Simulation summary

Within HSEsol, Cu2RaS2 in I4/mmm is found to have an energy of formation of -1.11 eV per atom.

AlCeF6 in R-3 was studied in r²SCAN+U, where its theoretical band gap equals 2.31 eV.

Within r²SCAN, lithium potassium molybdate (KLiMoO4) in P63 is found to have an energy of formation of -2.30 eV per atom.

Within r²SCANh, Ba2PbTiO6 in Fm-3m is found to have a theoretical least direct gap of 2.91 eV, a density of 7.43 g/cm³ and an energy above competing phases of 3 meV/atom.

Within r²SCAN, Cr3CaCs4Br12 in Im-3 is found to have a volume of 32.5 Å³ per atom.

Ba4P2Te in R-3m was studied in r²SCAN+rVV10, where its energy of formation equals -1.46 eV per atom.

Within r²SCAN+rVV10, RbLu2TaO6 in Cm is found to have a net moment of 0.00 μB per atom.

Ba3Sn3O8(OH)2 in Pm was studied in r²SCAN+rVV10, where its energy of formation equals -2.24 eV per atom.

Within r²SCAN, Cs2LiSbBr6 in Fm-3m is found to have an electronic permittivity by r2SCAN of 3.83.

Within r²SCAN, half-Heusler RhHfSb is found to have an energy of formation of -1.06 eV per atom.

Within r²SCAN+rVV10, TlLuSe2 in Fd-3m is found to have a density of 8.15 g/cm³, an energy above competing phases of 63 meV/atom and a cohesive energy of 4.56 eV/atom.

Cs2AsBrCl4 in I4mm was studied in r²SCAN+rVV10, where its density equals 3.42 g/cm³, its energy above competing phases equals 42 meV/atom and its cohesive energy equals 3.00 eV/atom.

Within r²SCAN, LiURuO6 in P-31c is found to have a theoretical band gap of 1.03 eV.

MoSrBa2O6 in I4/m was studied in r²SCAN, where its net moment equals 0.00 μB per atom.

Within r²SCAN, rhombohedral MnHgO3 is found to have a theoretical band gap of 0.64 eV.

Ni13Li6Si6O32 in P-1 was studied in r²SCAN+U (remark: the magnetic order is undecided), where its net moment equals 0.32 μB per atom.

Within GGA-PBE, PdMg5O4 in R-3m is found to have a net moment of 0.00 μB per atom.

W2TlNaO8 in I-4 was studied in DD-r²SCANH with spin-orbit coupling, where its excess of the least direct gap over the band gap by DD-r2SCANH equals 0.07 eV.

Within r²SCAN, HgPt6Rb2 in P-3m1 is found to have a volume of 20.7 Å³ per atom.

Within diffusion Monte Carlo on cohesion (with LDA's fixed nodes), BrF5 in Pnma is found to have a cohesive energy by diffusion Monte Carlo of 1.77 eV per atom.

Within r²SCAN+rVV10, Mg8O9H2 in C2/m is found to have a bulk modulus of 142 GPa.

Ga3Li3Te2O12 in P2 was studied in r²SCAN, where its density equals 5.08 g/cm³, its energy above competing phases equals 105 meV/atom and its cohesive energy equals 4.28 eV/atom.

Y2Ni17 in R-3m was studied in GGA-PBE, where its net moment equals 0.37 μB per atom. As measured, Y2Ni17 (P63/mmc) has a saturation moment per atom of 0.242 μB (magnetic measurement).

strontium metaniobate (SrNb2O6) in Amm2 was studied in r²SCAN+U, where its density equals 4.93 g/cm³. Experiment gives SrNb2O6 (monoclinic, P21/c) a density of 5.11 g/cm³ (298 K).

metatelluric acid (H2TeO4) in Pc was studied in r²SCAN+rVV10, where its density equals 4.83 g/cm³, its energy above competing phases equals 7 meV/atom and its cohesive energy equals 3.70 eV/atom.

Al2ScYO6 in C2/c (NSP calculation) was studied in GGA-PBE, where its theoretical least direct gap equals 4.83 eV.

Within r²SCAN+U, Co2KF7 in C2/m is found to have a volume of 12.5 Å³ per atom.

Within HSE, YLu3TeSe5 in Cm is found to have a theoretical band gap of 1.02 eV.

zinc hexafluorozirconate (ZnZrF6) in R-3 was studied in r²SCAN, where its volume equals 14.7 Å³ per atom.

Within PBE against the same mixture, Zr2CuSb3 in P-4m2 (compare: mixture) is found to have an energy in PBE above the mixture of its competing phases of 53 meV per atom.

K2C3O7 in C2 was studied in HSE, where its theoretical least direct gap equals 7.11 eV.

IrRbF5 in P4/mmm was studied in r²SCAN, where its volume equals 18.4 Å³ per atom.